First-principles data

At the transition-state theory on optB88-vdW//r2SCAN+rVV10 level, HfCl4 adsorbed on a full inhibitor layer of FC6H4NH2 (bound by FC6H4NH2 + OH* → C6H5NF* + H2O; 3.3 per nm²) on amorphous HfO2 with 6.7 OH/nm² (1.19 nm² surface unit cell, gas-phase pressure of 10 Pa) (remark: not checked against measurements; it binds more strongly between the inhibitors; one patch of a glass that a learned potential made; rates may be too high at low temperature; with estimated vibrations) shows a common logarithm of the fraction of sites occupied by the intact molecule at equilibrium at 250 °C, disregarding reactions of -6.3.

At the transition-state theory on optB88-vdW//r2SCAN+rVV10 level, the reaction [C2H4S2]H* + HfCl4 → [C2H4S2]HfCl3* + HCl at a full inhibitor layer of 1,2-ethanedithiol (bound by ethanedithiol → C2H5S2* + ½ H2; 6.1 per nm²) on clean Cu(111) (1.48 nm² surface unit cell, gas-phase pressure of 10 Pa) (remark: not checked against measurements; the separated products may be too high; with estimated vibrations) shows an Arrhenius activation energy for product desorption into the gas phase at 250 °C of 0.36 eV and a log10 of the desorption rate constant of the gaseous product in s⁻¹ at 250 °C of 11.3.

At the optB88-vdW//r2SCAN+rVV10 level, the reaction O-[C3H9Si]* + Si(NCO)4 → O-Si(NCO)3* + [C3H9Si]NCO at a full inhibitor layer of (dimethylamino)trimethylsilane (bound by SiMe3(NMe2) + H* → SiC3H9* + C2H7N; 2.8 per nm²), less one molecule per cell, on amorphous SiO2 with 4.1 OH/nm² (supercell area of 1.45 nm²) (remark: not checked against measurements; one patch of a glass that a learned potential made; the slab has a lower form) shows a TS energy relative to separated reactants of 1.42 eV, an activation barrier from the adsorbed state of 2.52 eV, a ΔE_rxn (separated reactants → adsorbed products) of -0.67 eV and a reaction energy from the separated reactants to the separated products of -0.06 eV.

According to r2SCAN+rVV10, the reaction RuCp2 → Ru(C5H5)* + C5H5* (RuCp2 = bis(cyclopentadienyl)ruthenium) on W(110) with a (2×1) overlayer of 0.5 ML O in threefold hollow sites (supercell area of 1.13 nm²) (remark: not checked against measurements) has an energy of the adsorbed products relative to the separated reactants, with surface annealing of -0.60 eV.

At the optB88-vdW//r2SCAN+rVV10 level, HfCl4 adsorbed on a full inhibitor layer of 1-hexene (bound by BuCHCH2 → C6H11* + ½ H2; 4.4 per nm²), less one molecule per cell, on clean Ru(0001) (supercell area of 1.57 nm²) (remark: not checked against measurements; it binds more strongly between the inhibitors) shows a molecular E_ads, negative for exothermic adsorption of -0.91 eV.

At the transition-state theory on optB88-vdW//r2SCAN+rVV10 level, the reaction [C8H17O3P]H* + MoO2Cl2 → [C8H17O3P]MoOCl2(OH)* at a full inhibitor layer of octylphosphonic acid (bound by OctPO3H2 → PC8H18O3* + ½ H2; 5.0 per nm²) on bare TiN(100) (1.78 nm² cell, gas at 10 Pa) (remark: not checked against measurements; from a constrained structure, not a true saddle; the product can fall back, so it assumes a further step that takes 1 s; the top may be a constrained point on the way into the layer; the top may be too high; with estimated vibrations) shows a log10 of the site-normalised net rate (s⁻¹) at 250 °C, parallel reactions not considered of -1.8, a log10 of the site-normalised net rate (s⁻¹) at 400 °C, parallel reactions not considered of -4.0 and a log10 of the site-normalised net rate (s⁻¹) at 550 °C, parallel reactions not considered of -5.8.

At the transition-state theory on rev-vdW-DF2//r2SCAN+rVV10 level, the reaction Hf(MeCp)2Me2 → HfC13H17* + CH3* (Hf(MeCp)2Me2 = dimethylbis(methylcyclopentadienyl)hafnium) on amorphous MoO3 with an OH density of 4.1 nm⁻², as a model of native Mo oxide (1.46 nm² surface unit cell, gas-phase pressure of 10 Pa) (remark: this method missed its lab check on sticking probabilities; a higher saddle may lie on the way; a spin crossing wasn't calculated; its electronic state is in doubt; one patch of a glass that a learned potential made; the path was followed in a higher electronic state; the product isn't quite the equation's; with estimated vibrations) shows a log10 of the site-normalised net rate (s⁻¹) at 150 °C, parallel reactions not considered of -2.9, a log10 of the site-normalised net rate (s⁻¹) at 250 °C, parallel reactions not considered of -2.7, a log10 of the site-normalised net rate (s⁻¹) at 350 °C, parallel reactions not considered of -2.5 and a log10 of the site-normalised net rate (s⁻¹) at 450 °C, parallel reactions not considered of -2.7.

According to transition-state theory on ωB97M-V//r2SCAN+rVV10, MoO2Cl2 adsorbed on GaN(0001), with OH on three in four of the top Ga atoms and H2O on the rest (1.05 nm² cell) (remark: not checked against measurements; includes a rearrangement of the surface; the polar slab has an unscreened field; the slab has a lower form) has an Arrhenius desorption activation energy of the intact molecule at 250 °C of 1.41 eV, a common logarithm of k_des in s⁻¹ for the molecularly adsorbed species leaving intact at 150 °C of 2.8, a common logarithm of k_des in s⁻¹ for the molecularly adsorbed species leaving intact at 250 °C of 6.1, a common logarithm of k_des in s⁻¹ for the molecularly adsorbed species leaving intact at 350 °C of 8.2 and a common logarithm of k_des in s⁻¹ for the molecularly adsorbed species leaving intact at 450 °C of 9.8.